Relaxed structures from a DFT study of an Al vacancy near the interface of pseudomorphic Al0.5Ga0.5N on GaN(0001)

They can include metastable forms and reference structures, such as a clean host or a free molecule. Learned potentials proposed many of the starting structures, and made any amorphous part.

A periodic cell (Al79Ga240N320, charge -3), relaxed in HSE06:
639
Lattice="12.7344 11.0283 0 -12.7344 11.0283 0 0 0 25.6158" pbc="T T T"
N 0.005 1.84 0.734
N -4.778 4.596 0.689
N -1.588 4.601 0.735
N 1.589 4.593 0.687
N 4.772 4.579 0.738
N -6.37 7.349 0.689
N -3.187 7.352 0.735
N -0.014 7.354 0.693
N 3.168 7.359 0.738
N -11.139 10.107 0.736
N -7.961 10.102 0.69
N -4.776 10.104 0.735
N -1.597 10.103 0.691
N 1.587 10.115 0.736
N 4.757 10.129 0.691
N 7.973 10.127 0.733
N 11.145 10.113 0.691
N -3.184 12.849 0.695
N -9.555 12.851 0.693
N -6.366 12.859 0.736
N -0.004 12.868 0.735
N 3.169 12.879 0.695
N 6.368 12.872 0.73
N 9.557 12.877 0.693
N -4.77 15.599 0.692
N -1.591 15.624 0.731
N 1.586 15.628 0.69
N 4.776 15.627 0.733
N -3.164 18.387 0.733
N 0.008 18.382 0.694
N 3.189 18.381 0.735
N 6.364 7.352 0.982
Ga -3.185 3.676 1.337
Ga 0.011 3.682 1.346
Ga 3.185 3.674 1.327
Ga -4.782 6.428 1.338
Ga 1.592 6.435 1.327
Ga 4.798 6.447 1.313
Ga -6.373 9.186 1.338
Ga -0.002 9.187 1.336
Ga 3.199 9.189 1.341
Ga 6.361 9.167 1.284
Ga 9.543 9.188 1.339
Ga -7.963 11.946 1.335
Ga -1.597 11.94 1.339
Ga 1.594 11.95 1.349
Ga 4.767 11.943 1.33
Ga 7.964 11.945 1.34
Ga 11.137 11.944 1.334
Ga -6.362 14.719 1.342
Ga -3.194 14.701 1.33
Ga -0.003 14.711 1.345
Ga 3.173 14.706 1.338
Ga 6.371 14.701 1.345
Ga -4.801 17.47 1.284
Ga -1.595 17.468 1.341
Ga 1.586 17.462 1.339
Ga -0.01 20.216 1.336
Ga -1.587 6.438 1.352
Ga -9.547 9.193 1.351
Ga -3.18 9.192 1.352
Ga -11.138 11.948 1.351
Ga -4.774 11.95 1.35
Ga 4.78 17.462 1.351
N -3.185 3.682 3.304
N -0.001 3.677 3.31
N 3.174 3.664 3.302
N -4.78 6.433 3.304
N -1.596 6.436 3.313
N 1.576 6.431 3.302
N 4.739 6.412 3.334
N -9.549 9.19 3.312
N -6.37 9.187 3.304
N -3.184 9.19 3.313
N -0.005 9.189 3.305
N 3.181 9.195 3.313
N 6.364 9.235 3.32
N 9.555 9.194 3.312
N -11.143 11.944 3.313
N -7.962 11.941 3.304
N -4.775 11.943 3.313
N -1.593 11.941 3.306
N 11.142 11.949 3.303
N 1.59 11.951 3.312
N 4.767 11.961 3.303
N 7.965 11.962 3.309
N -6.366 14.7 3.314
N -3.178 14.691 3.303
N 0.003 14.705 3.31
N 3.179 14.71 3.305
N 6.368 14.71 3.309
N -4.74 17.438 3.321
N -1.578 17.461 3.31
N 1.594 17.462 3.305
N 4.778 17.464 3.312
N -0.001 20.218 3.304
Ga 6.369 7.354 3.814
Ga -0.002 1.838 3.929
Ga -4.776 4.595 3.934
Ga -1.591 4.596 3.931
Ga 1.595 4.597 3.928
Ga 4.77 4.595 3.926
Ga 3.181 7.348 3.926
Ga -6.367 7.352 3.937
Ga -3.187 7.351 3.933
Ga 0 7.352 3.933
Ga -11.146 10.107 3.932
Ga -7.959 10.11 3.936
Ga -4.778 10.109 3.933
Ga -1.59 10.108 3.936
Ga 1.594 10.108 3.928
Ga 4.779 10.114 3.928
Ga 7.953 10.113 3.923
Ga 11.138 10.108 3.93
Ga -9.552 12.866 3.932
Ga -6.369 12.87 3.928
Ga -3.182 12.865 3.933
Ga -0.002 12.867 3.93
Ga 3.183 12.87 3.932
Ga 6.366 12.864 3.925
Ga 9.551 12.869 3.931
Ga -4.771 15.626 3.929
Ga -1.596 15.624 3.925
Ga 1.589 15.626 3.935
Ga 4.774 15.622 3.931
Ga -3.185 18.376 3.924
Ga 0 18.381 3.933
Ga 3.183 18.38 3.933
N 0 1.839 5.896
N -4.776 4.597 5.898
N -1.593 4.596 5.896
N 1.59 4.595 5.896
N 4.773 4.585 5.9
N -6.368 7.352 5.9
N -3.187 7.351 5.898
N -0.004 7.353 5.899
N 3.173 7.356 5.9
N 6.367 7.353 5.855
N -11.142 10.108 5.897
N -7.959 10.107 5.899
N -4.777 10.106 5.898
N -1.594 10.108 5.9
N 1.586 10.112 5.896
N 4.767 10.117 5.901
N 7.965 10.116 5.899
N 11.146 10.113 5.897
N -9.552 12.863 5.898
N -6.369 12.86 5.896
N -3.184 12.862 5.899
N -0.003 12.867 5.896
N 3.181 12.871 5.898
N 6.366 12.869 5.894
N 9.552 12.87 5.897
N -4.775 15.614 5.902
N -1.592 15.622 5.895
N 1.591 15.625 5.899
N 4.774 15.625 5.896
N -3.176 18.384 5.899
N 0.003 18.381 5.899
N 3.184 18.38 5.898
Ga -3.184 3.677 6.524
Ga 0 3.677 6.522
Ga 3.184 3.676 6.521
Ga -4.776 6.433 6.526
Ga -1.593 6.433 6.524
Ga 1.592 6.434 6.521
Ga 4.784 6.439 6.491
Ga -9.552 9.19 6.525
Ga -6.368 9.19 6.526
Ga -3.185 9.189 6.526
Ga 0 9.19 6.523
Ga 3.182 9.191 6.519
Ga 6.367 9.18 6.491
Ga 9.55 9.191 6.518
Ga -11.144 11.947 6.523
Ga -7.96 11.947 6.523
Ga -4.777 11.947 6.523
Ga -1.593 11.947 6.524
Ga 1.59 11.948 6.522
Ga 4.774 11.947 6.521
Ga 7.958 11.947 6.52
Ga 11.142 11.948 6.522
Ga -6.368 14.703 6.519
Ga -3.185 14.705 6.521
Ga -0.003 14.705 6.523
Ga 3.182 14.705 6.524
Ga 6.366 14.703 6.523
Ga -4.786 17.467 6.491
Ga -1.595 17.462 6.521
Ga 1.59 17.462 6.525
Ga 4.774 17.461 6.526
Ga -0.002 20.219 6.523
N -3.185 3.678 8.486
N -0.003 3.676 8.487
N 3.18 3.674 8.485
N -4.777 6.434 8.487
N -1.595 6.433 8.489
N 1.588 6.432 8.485
N 4.774 6.433 8.471
N -9.552 9.189 8.489
N -6.368 9.189 8.487
N -3.186 9.189 8.489
N -0.002 9.19 8.486
N 3.18 9.192 8.486
N 6.366 9.191 8.469
N 9.552 9.192 8.486
N -11.145 11.946 8.488
N -7.96 11.945 8.486
N -4.777 11.945 8.488
N -1.592 11.946 8.486
N 1.59 11.948 8.487
N 11.142 11.948 8.484
N 4.774 11.951 8.484
N 7.958 11.951 8.486
N -6.369 14.701 8.486
N -3.182 14.702 8.485
N 0 14.704 8.487
N 3.183 14.706 8.486
N 6.366 14.707 8.488
N -4.777 17.462 8.469
N -1.591 17.46 8.487
N 1.592 17.462 8.486
N 4.774 17.462 8.49
N 0 20.219 8.485
Ga -0.003 1.837 9.116
Ga -4.776 4.596 9.116
Ga -1.594 4.594 9.117
Ga 1.592 4.596 9.112
Ga 4.773 4.598 9.105
Ga -6.368 7.353 9.118
Ga -3.186 7.351 9.12
Ga 0 7.353 9.114
Ga 3.185 7.35 9.105
Ga 6.367 7.353 9.096
Ga -11.146 10.108 9.117
Ga -7.96 10.11 9.116
Ga -4.778 10.109 9.119
Ga -1.592 10.11 9.115
Ga 1.59 10.109 9.115
Ga 4.778 10.108 9.102
Ga 7.954 10.107 9.105
Ga 11.141 10.11 9.112
Ga -9.551 12.867 9.113
Ga -6.37 12.866 9.116
Ga -3.184 12.867 9.113
Ga -0.002 12.866 9.117
Ga 3.184 12.867 9.113
Ga 6.365 12.866 9.115
Ga 9.55 12.867 9.113
Ga -4.776 15.628 9.103
Ga -1.594 15.623 9.115
Ga 1.591 15.624 9.115
Ga 4.773 15.623 9.119
Ga -3.189 18.379 9.105
Ga -0.001 18.381 9.114
Ga 3.181 18.38 9.119
N -0.004 1.837 11.078
N -4.775 4.597 11.075
N -1.596 4.594 11.079
N 1.592 4.596 11.071
N 4.771 4.593 11.07
N -6.367 7.353 11.076
N -3.188 7.35 11.081
N -0.001 7.354 11.072
N 3.179 7.35 11.07
N 6.368 7.354 11.06
N -11.146 10.108 11.079
N -7.958 10.109 11.075
N -4.78 10.106 11.08
N -1.592 10.11 11.074
N 1.586 10.109 11.077
N 4.776 10.111 11.065
N 7.955 10.109 11.07
N 11.145 10.111 11.071
N -9.55 12.866 11.072
N -6.371 12.863 11.078
N -3.183 12.866 11.072
N -0.004 12.865 11.078
N 3.184 12.869 11.072
N 6.363 12.866 11.077
N 9.552 12.869 11.072
N -4.774 15.624 11.065
N -1.595 15.621 11.077
N 1.593 15.625 11.074
N 4.771 15.622 11.08
N -3.187 18.379 11.07
N 0.002 18.382 11.072
N 3.18 18.379 11.081
Ga -3.187 3.674 11.716
Ga 0.001 3.677 11.704
Ga 3.181 3.676 11.711
Ga -4.779 6.431 11.719
Ga -1.591 6.434 11.706
Ga 1.59 6.432 11.711
Ga 4.777 6.435 11.694
Ga -9.551 9.191 11.707
Ga -6.371 9.189 11.718
Ga -3.183 9.191 11.707
Ga -0.004 9.189 11.715
Ga 3.185 9.191 11.697
Ga 6.364 9.188 11.705
Ga 9.55 9.191 11.697
Ga -11.142 11.949 11.705
Ga -7.963 11.946 11.715
Ga -4.775 11.948 11.704
Ga -1.596 11.946 11.716
Ga 1.592 11.948 11.704
Ga 4.772 11.945 11.711
Ga 7.959 11.947 11.7
Ga 11.139 11.946 11.714
Ga -6.367 14.707 11.697
Ga -3.188 14.704 11.711
Ga 0 14.705 11.705
Ga 3.18 14.703 11.717
Ga 6.368 14.705 11.706
Ga -4.78 17.461 11.705
Ga -1.593 17.463 11.7
Ga 1.587 17.46 11.717
Ga 4.775 17.462 11.708
Ga -0.004 20.217 11.715
N 4.805 6.451 13.647
N -3.215 3.659 13.682
N 0.029 3.694 13.657
N 3.152 3.658 13.677
N -4.807 6.416 13.685
N 1.56 6.416 13.677
N -1.563 6.451 13.659
N -9.521 9.208 13.66
N -6.399 9.172 13.685
N -3.154 9.207 13.66
N -0.032 9.173 13.68
N 3.213 9.209 13.65
N 6.336 9.173 13.671
N 9.581 9.209 13.65
N -7.991 11.929 13.681
N -1.623 11.93 13.682
N 4.744 11.931 13.677
N 11.112 11.931 13.68
N -11.113 11.965 13.658
N -4.745 11.964 13.657
N 1.621 11.966 13.656
N 7.989 11.966 13.653
N -6.337 14.722 13.65
N -3.215 14.686 13.677
N 0.03 14.722 13.657
N 3.152 14.688 13.683
N 6.397 14.723 13.659
N -4.807 17.444 13.671
N 1.561 17.444 13.683
N -1.562 17.479 13.653
N 4.805 17.479 13.661
N -0.031 20.201 13.68
Ga 0.001 1.84 14.281
Al -4.778 4.594 14.268
Ga -1.59 4.596 14.282
Al 1.59 4.595 14.263
Ga 4.777 4.598 14.273
Al -6.37 7.351 14.269
Ga -3.181 7.353 14.282
Al -0.001 7.351 14.265
Ga 3.187 7.354 14.273
Al 6.365 7.352 14.257
Ga -11.142 10.111 14.281
Al -7.962 10.109 14.268
Ga -4.774 10.111 14.282
Al -1.594 10.109 14.267
Ga 1.594 10.111 14.276
Al 4.774 10.108 14.259
Ga 7.959 10.11 14.274
Al 11.139 10.109 14.262
Al -9.553 12.866 14.265
Ga -6.366 12.869 14.276
Al -3.186 12.866 14.265
Ga 0.002 12.868 14.281
Al 3.181 12.865 14.265
Ga 6.369 12.867 14.278
Al 9.548 12.865 14.265
Al -4.778 15.624 14.259
Ga -1.591 15.626 14.277
Al 1.589 15.622 14.268
Ga 4.777 15.624 14.283
Ga -3.184 18.382 14.274
Al -0.004 18.38 14.265
Ga 3.184 18.382 14.282
N 6.334 7.334 16.145
N 4.743 10.092 16.148
N -4.808 15.605 16.148
N 0.029 1.856 16.234
N -4.809 4.576 16.162
N -1.563 4.612 16.236
N 1.558 4.576 16.153
N 4.803 4.612 16.224
N -6.401 7.333 16.163
N -0.034 7.334 16.156
N -3.156 7.368 16.237
N 3.211 7.369 16.224
N -11.114 10.126 16.235
N -7.992 10.09 16.161
N -4.748 10.125 16.236
N -1.626 10.091 16.16
N 1.618 10.128 16.228
N 7.987 10.127 16.224
N 11.111 10.092 16.153
N -9.584 12.847 16.156
N -3.217 12.847 16.157
N 3.149 12.848 16.157
N 9.518 12.848 16.157
N -6.339 12.881 16.228
N 0.027 12.884 16.235
N 6.395 12.884 16.23
N -1.564 15.64 16.229
N 1.558 15.605 16.16
N 4.803 15.64 16.237
N -3.155 18.397 16.224
N -0.033 18.362 16.157
N 3.212 18.397 16.237
Ga -3.193 3.669 16.812
Al 0.008 3.68 16.806
Ga 3.174 3.673 16.807
Ga -4.785 6.426 16.812
Al -1.585 6.437 16.806
Ga 1.584 6.428 16.807
Al 4.783 6.439 16.8
Al -9.547 9.194 16.806
Ga -6.378 9.186 16.812
Al -3.178 9.194 16.806
Ga -0.008 9.185 16.81
Al 3.189 9.195 16.796
Ga 6.357 9.182 16.808
Al 9.555 9.194 16.799
Ga -7.969 11.944 16.81
Ga -1.603 11.943 16.811
Ga 4.766 11.94 16.808
Al 7.963 11.949 16.803
Ga 11.132 11.941 16.81
Al -11.137 11.952 16.806
Al -4.771 11.952 16.804
Al 1.596 11.95 16.805
Al -6.362 14.709 16.796
Ga -3.196 14.702 16.808
Al 0.002 14.709 16.807
Ga 3.172 14.697 16.812
Al 6.372 14.704 16.808
Ga -4.788 17.458 16.808
Al -1.59 17.465 16.803
Ga 1.579 17.456 16.811
Al 4.779 17.463 16.807
Ga -0.013 20.213 16.809
N 0.036 3.697 18.696
N -1.558 6.453 18.695
N 4.81 6.455 18.681
N -9.517 9.21 18.696
N -3.151 9.209 18.696
N 3.214 9.215 18.675
N 6.335 9.173 18.75
N 9.588 9.213 18.678
N -11.108 11.967 18.695
N -4.742 11.966 18.693
N 1.624 11.969 18.693
N 7.992 11.971 18.687
N -6.332 14.719 18.675
N 0.031 14.725 18.696
N 6.4 14.723 18.697
N -4.808 17.444 18.75
N -1.557 17.48 18.687
N 4.809 17.48 18.697
N -3.215 3.659 18.765
N 3.149 3.657 18.754
N -4.808 6.414 18.767
N 1.557 6.414 18.754
N -6.4 9.171 18.766
N -0.033 9.172 18.762
N -7.991 11.929 18.762
N -1.625 11.929 18.764
N 4.742 11.933 18.756
N 11.112 11.931 18.762
N -3.214 14.685 18.755
N 3.15 14.687 18.765
N 1.559 17.444 18.764
N -0.032 20.201 18.761
Ga 0.008 1.844 19.344
Al -4.782 4.588 19.342
Ga -1.581 4.6 19.344
Al 1.592 4.596 19.345
Ga 4.788 4.602 19.337
Al -6.374 7.348 19.34
Al -0.001 7.348 19.343
Ga -3.173 7.356 19.342
Ga 3.195 7.362 19.337
Ga -11.137 10.115 19.343
Al -7.966 10.108 19.34
Ga -4.767 10.117 19.342
Al -1.596 10.106 19.341
Ga 1.606 10.113 19.343
Al 4.769 10.102 19.339
Ga 7.967 10.11 19.346
Al 11.131 10.104 19.34
Al -9.556 12.868 19.343
Ga -6.359 12.879 19.343
Al -3.192 12.867 19.343
Ga 0.007 12.873 19.344
Al 3.178 12.86 19.343
Ga 6.375 12.863 19.349
Al 9.542 12.859 19.342
Al -4.786 15.623 19.339
Ga -1.591 15.633 19.348
Al 1.581 15.62 19.342
Ga 4.783 15.624 19.344
Ga -3.181 18.389 19.346
Al -0.013 18.376 19.341
Ga 3.189 18.385 19.343
Al 6.362 7.35 19.359
N -4.811 4.573 21.231
N 1.563 4.579 21.23
N -6.403 7.33 21.229
N -0.037 7.333 21.227
N 6.33 7.332 21.226
N -7.994 10.085 21.229
N -1.63 10.087 21.228
N 4.72 10.095 21.204
N 11.117 10.096 21.226
N -9.586 12.844 21.227
N -3.22 12.841 21.227
N 3.143 12.85 21.228
N 9.519 12.85 21.226
N -4.818 15.585 21.203
N 1.552 15.606 21.23
N -0.033 18.362 21.226
N 0.034 1.859 21.299
N -1.559 4.615 21.299
N 4.813 4.593 21.265
N -3.156 7.368 21.298
N 3.2 7.388 21.266
N -11.11 10.126 21.298
N -4.746 10.122 21.299
N 1.612 10.133 21.296
N 8.008 10.133 21.273
N -6.337 12.873 21.296
N 0.025 12.887 21.299
N 6.396 12.881 21.3
N -1.568 15.643 21.3
N 4.805 15.64 21.3
N -3.141 18.414 21.273
N 3.215 18.397 21.299
Ga -3.19 3.666 21.875
Al 0.017 3.685 21.875
Ga 3.192 3.684 21.892
Ga -4.786 6.423 21.872
Al -1.581 6.439 21.874
Ga 1.604 6.437 21.892
Al 4.778 6.436 21.907
Al -9.546 9.193 21.873
Ga -6.379 9.184 21.871
Al -3.178 9.192 21.873
Ga -0.007 9.182 21.873
Al 3.195 9.194 21.873
Ga 6.354 9.171 21.938
Al 9.55 9.192 21.872
Ga -7.971 11.946 21.873
Ga -1.608 11.943 21.872
Ga 4.764 11.919 21.888
Al 7.964 11.934 21.887
Ga 11.132 11.942 21.874
Al -11.133 11.953 21.873
Al -4.771 11.952 21.874
Al 1.595 11.952 21.875
Al -6.36 14.715 21.872
Ga -3.215 14.711 21.888
Al -0.006 14.713 21.877
Ga 3.168 14.695 21.873
Al 6.372 14.698 21.877
Ga -4.801 17.461 21.938
Al -1.604 17.474 21.887
Ga 1.574 17.458 21.873
Al 4.779 17.461 21.873
Ga -0.015 20.212 21.873
N 4.566 6.313 23.678
N 3.126 3.605 23.835
N -3.208 3.675 23.831
N 0.034 3.696 23.768
N -4.814 6.414 23.829
N 1.503 6.416 23.835
N -1.574 6.46 23.767
N -9.513 9.207 23.767
N -6.403 9.164 23.829
N -3.153 9.206 23.768
N -0.042 9.172 23.829
N 3.204 9.225 23.763
N 9.6 9.221 23.761
N 6.326 9.466 23.758
N -7.993 11.914 23.83
N -1.622 11.908 23.829
N 11.118 11.935 23.831
N -11.111 11.951 23.767
N -4.742 11.951 23.768
N 1.614 11.976 23.769
N 4.7 11.988 23.834
N 8.027 12.021 23.768
N -3.191 14.621 23.834
N -6.329 14.705 23.762
N 0.034 14.725 23.769
N 3.137 14.706 23.83
N 6.401 14.732 23.768
N -4.561 17.29 23.758
N 1.573 17.45 23.83
N -1.499 17.485 23.768
N 4.814 17.482 23.766
N -0.027 20.202 23.83
Ga 0.011 1.843 24.392
Al -4.779 4.59 24.402
Ga -1.578 4.606 24.393
Al 1.604 4.601 24.393
Ga 4.785 4.631 24.387
Al -6.372 7.347 24.403
Ga 3.22 7.345 24.387
Ga -3.185 7.353 24.395
Al -0.013 7.351 24.405
Ga -11.141 10.108 24.395
Al -7.962 10.105 24.404
Ga -4.773 10.109 24.396
Al -1.593 10.099 24.404
Ga 1.604 10.109 24.393
Al 4.783 10.124 24.393
Ga 7.941 10.103 24.38
Al 11.13 10.105 24.402
Al -3.182 12.841 24.408
Ga 6.373 12.849 24.381
Al -9.559 12.852 24.404
Ga -6.364 12.879 24.393
Ga -0.003 12.872 24.393
Al 3.161 12.885 24.407
Al 9.556 12.878 24.405
Al -4.762 15.625 24.393
Ga -1.608 15.638 24.382
Al 1.578 15.631 24.403
Ga 4.78 15.622 24.392
Ga -3.201 18.371 24.38
Al 0.006 18.381 24.406
Ga 3.194 18.382 24.395
